DFT results

| formula | space group | system | theory | remark | result |
|---|---|---|---|---|---|
| magnesium nickel oxide (MgNi2O3) | Immm | (101) surface, top layer NiO, then MgO | r2SCAN+U | - | local magnetic moment of the topmost Ni atoms 1.59 μ_B |
| BaNd2CoO5 | Immm | (011) surface, ending in half a plane of Ba over O | r2SCAN+U | 4f moments left out | local magnetic moment of the topmost Co atoms 2.46 μ_B |
| calcium niobium fluoride (CaNbF6) | C2/m | (11-1) surface, top layer F, then CaNbF4 | DFT (r2SCAN) | - | local magnetic moment of the topmost Nb atoms 0.44 μ_B |
| serrabrancaite (MnPO4·H2O) | - | (111) surface, top layer O, then O | r2SCAN+U | - | local magnetic moment of the topmost Mn atoms 3.33 μ_B |
| Ni3Te2Se4 | C2/m | (100) surface, top layer Te, then Ni | DFT (r2SCAN) | - | local magnetic moment of the topmost Ni atoms 0.05 μ_B |
| manganese(III) fluoride | C2/c | (11-1) surface, top layer F, then 2 F | r2SCAN+U | - | local magnetic moment of the topmost Mn atoms 3.23 μ_B |
| gadolinium pyrosilicate | Pnma | (100) surface, top layer 2 O, then Si | DFT (r2SCAN) | - | local magnetic moment of the topmost Gd atoms 6.83 μ_B |
| copper nickel oxide (CuNi9O10) | P-1 | (2-21) surface, top layer CuNi9O10, then CuNi9O10 | r2SCAN+U | - | local magnetic moment of the topmost Ni atoms 1.64 μ_B; local magnetic moment of the topmost Cu atoms 0.62 μ_B |